{"compound": "La2SiO4Se", "space_group": "No. 57", "method": "DFT-r2SCAN", "average on-site harmonic force constant for lanthanum [N/m]": 167, "average on-site harmonic force constant for silicon [N/m]": 709, "average on-site harmonic force constant for oxygen [N/m]": 258, "average on-site harmonic force constant for selenium [N/m]": 74}
{"compound": "Cs2NaScP2", "space_group": "Ibam", "method": "r2SCAN+rVV10", "average on-site harmonic force constant for cesium [N/m]": 28, "average on-site harmonic force constant for sodium [N/m]": 40, "average on-site harmonic force constant for scandium [N/m]": 152, "average on-site harmonic force constant for phosphorus [N/m]": 90}
{"compound": "MgCr2O6", "space_group": "No. 38", "method": "r2SCAN+U", "average on-site harmonic force constant for magnesium [N/m]": 168, "average on-site harmonic force constant for chromium [N/m]": 756, "average on-site harmonic force constant for oxygen [N/m]": 276}
{"compound": "Ba3GaS4Br", "space_group": "Pnma", "method": "r2SCAN+rVV10", "average on-site harmonic force constant for barium [N/m]": 65, "average on-site harmonic force constant for gallium [N/m]": 209, "average on-site harmonic force constant for sulfur [N/m]": 103, "average on-site harmonic force constant for bromine [N/m]": 46}
{"compound": "scheelite-type potassium tetraoxotechnetate(VII)", "space_group": "No. 88", "method": "DFT-r2SCAN", "average on-site harmonic force constant for potassium [N/m]": 37, "average on-site harmonic force constant for technetium [N/m]": 1136, "average on-site harmonic force constant for oxygen [N/m]": 278}
{"compound": "L21 Fe2TaAl", "method": "DFT-r2SCAN", "average on-site harmonic force constant for iron [N/m]": 238, "average on-site harmonic force constant for tantalum [N/m]": 307, "average on-site harmonic force constant for aluminum [N/m]": 188}
{"compound": "CsYSe4", "space_group": "No. 125", "method": "r2SCAN+rVV10", "average on-site harmonic force constant for cesium [N/m]": 30, "average on-site harmonic force constant for yttrium [N/m]": 122, "average on-site harmonic force constant for selenium [N/m]": 106}
{"compound": "KV2SbO8", "space_group": "No. 62", "method": "DFT-r2SCAN", "average on-site harmonic force constant for potassium [N/m]": 26, "average on-site harmonic force constant for vanadium [N/m]": 803, "average on-site harmonic force constant for antimony [N/m]": 563, "average on-site harmonic force constant for oxygen [N/m]": 265}
{"compound": "dipotassium trisulfide", "space_group": "No. 36", "method": "r2SCAN+rVV10", "average on-site harmonic force constant for potassium [N/m]": 35, "average on-site harmonic force constant for sulfur [N/m]": 121}
{"compound": "CrB-type yttrium monosilicide", "method": "DFT-r2SCAN", "average on-site harmonic force constant for yttrium [N/m]": 128, "average on-site harmonic force constant for silicon [N/m]": 122}
{"compound": "Ca6Se5S", "space_group": "No. 12", "method": "r2SCAN+rVV10", "average on-site harmonic force constant for calcium [N/m]": 83, "average on-site harmonic force constant for selenium [N/m]": 90, "average on-site harmonic force constant for sulfur [N/m]": 82}
{"compound": "AgInGeSe4", "space_group": "I-4", "method": "r2SCAN+rVV10", "average on-site harmonic force constant for silver [N/m]": 52, "average on-site harmonic force constant for indium [N/m]": 140, "average on-site harmonic force constant for germanium [N/m]": 208, "average on-site harmonic force constant for selenium [N/m]": 124}
{"compound": "ordered AuSe0.5S0.5", "space_group": "No. 8", "method": "r2SCAN+rVV10", "average on-site harmonic force constant for gold [N/m]": 166, "average on-site harmonic force constant for selenium [N/m]": 165, "average on-site harmonic force constant for sulfur [N/m]": 165}
{"compound": "CsTmCdTe3", "space_group": "No. 63", "method": "r2SCAN+rVV10", "average on-site harmonic force constant for cesium [N/m]": 24, "average on-site harmonic force constant for thulium [N/m]": 85, "average on-site harmonic force constant for cadmium [N/m]": 86, "average on-site harmonic force constant for tellurium [N/m]": 84}
{"compound": "chromium phosphorus tetrasulfide", "space_group": "No. 2", "method": "r2SCAN+rVV10", "average on-site harmonic force constant for chromium [N/m]": 183, "average on-site harmonic force constant for phosphorus [N/m]": 377, "average on-site harmonic force constant for sulfur [N/m]": 165}
{"compound": "SnS2", "space_group": "Fd-3m", "method": "DFT-r2SCAN", "average on-site harmonic force constant for tin [N/m]": 176, "average on-site harmonic force constant for sulfur [N/m]": 122}
{"compound": "CuScOS", "space_group": "P4/nmm", "method": "DFT-r2SCAN", "average on-site harmonic force constant for copper [N/m]": 55, "average on-site harmonic force constant for scandium [N/m]": 186, "average on-site harmonic force constant for oxygen [N/m]": 220, "average on-site harmonic force constant for sulfur [N/m]": 103}
{"compound": "Mn3TiO8", "space_group": "No. 186", "method": "r2SCAN+U", "average on-site harmonic force constant for manganese [N/m]": 460, "average on-site harmonic force constant for titanium [N/m]": 294, "average on-site harmonic force constant for oxygen [N/m]": 240}
{"compound": "In(SeO3)(OH)", "space_group": "P-1", "method": "DFT-r2SCAN", "average on-site harmonic force constant for indium [N/m]": 267, "average on-site harmonic force constant for hydrogen [N/m]": 274, "average on-site harmonic force constant for selenium [N/m]": 546, "average on-site harmonic force constant for oxygen [N/m]": 274}
{"compound": "CuGa2AsTe2", "space_group": "No. 119", "method": "r2SCAN+rVV10", "average on-site harmonic force constant for copper [N/m]": 83, "average on-site harmonic force constant for gallium [N/m]": 133, "average on-site harmonic force constant for arsenic [N/m]": 164, "average on-site harmonic force constant for tellurium [N/m]": 144}
{"compound": "NH4(HF)3F", "space_group": "No. 161", "method": "r2SCAN+rVV10", "average on-site harmonic force constant for nitrogen [N/m]": 1071, "average on-site harmonic force constant for hydrogen [N/m]": 240, "average on-site harmonic force constant for fluorine [N/m]": 205}
{"compound": "potassium nitrite", "space_group": "No. 14", "method": "DFT-r2SCAN", "average on-site harmonic force constant for potassium [N/m]": 38, "average on-site harmonic force constant for nitrogen [N/m]": 586, "average on-site harmonic force constant for oxygen [N/m]": 335}
{"compound": "NiSeO2", "space_group": "No. 1", "method": "r2SCAN+U", "average on-site harmonic force constant for nickel [N/m]": 161, "average on-site harmonic force constant for selenium [N/m]": 316, "average on-site harmonic force constant for oxygen [N/m]": 204}
{"compound": "Zr2Ga3", "space_group": "No. 43", "method": "DFT-r2SCAN", "average on-site harmonic force constant for zirconium [N/m]": 154, "average on-site harmonic force constant for gallium [N/m]": 117}